Computed values

rock-salt ZrN (Fm-3m), neutral H interstitial, 54-atom cell; RPBE; D(E) averaged from about 0.4 eV below to about 0.4 eV above EF: 0.314 states/eV per atom
ScHfSi (P63/mmc); PBE; D(E) averaged from about 0.4 eV below to about 0.4 eV above EF: 0.864 states/eV per atom
Cd₂AsI (P3m1), freestanding sheet, 3-layer; PBE+D3(BJ)+SOC (remark: doubtful); electron affinity: 3.89 eV
Ni, (0 0 1) facet, 5.2 Å slab; PBEsol; work function φ: 5.01 eV [experiment: work function = 5.22 eV ((001) face)]
KAgBr₂ (P-3m1), (10-10) facet, 14.7 Å slab; PW91; valence band maximum below the vacuum level: 5.50 eV
IrMoO5 (Amm2), (110) surface, 4.1 Å film; PBEsol; work function φ: 6.34 eV
GaAl₃O₆ (Pm); PBEsol; cell length a: 5.294 angstrom; lattice parameter b: 3.056 angstrom; lattice constant c: 6.102 angstrom; mass density: 4.333 g/cm^3; ⟨dNN⟩: 1.879 angstrom; ∠(a, c) of the conventional cell: 106.8 deg
wurtzite ZnSe (P6₃mc), neutral selenium-site vacancy, 36-site supercell; HSE06@PBE; theoretical largest Eg near the Fermi energy: 2.614 eV; theoretical HOMO-LUMO gap: 2.614 eV [experiment: undoped ZnSe (wurtzite, P63mc): band gap = 2.8 eV (300 K, direct)]
Rh2O3(II)-type Al₂O₃; LDA (remark: doubtful: it includes the strain energy of another functional's geometry); ΔHf: -3.29 eV per atom [experiment: Al2O3 (phase not stated): formation enthalpy = -1676 kJ/mol (298.15 K)]
CuAg₃O₂ (R-3m); LDA; atomic volume: 15.4 A^3/atom
CaGa₂As₂ (R-3m), (11-20) facet, 8.1 Å slab; HSE06; theoretical band gap: 0.74 eV
NbMoS₄ (Cm), tantalum atom occupying a niobium lattice site, 25% Ta-doped; PBE+D3(BJ) (remark: doubtful); D(E) averaged from about 0.4 eV below to about 0.4 eV above EF: 0.432 states/eV per atom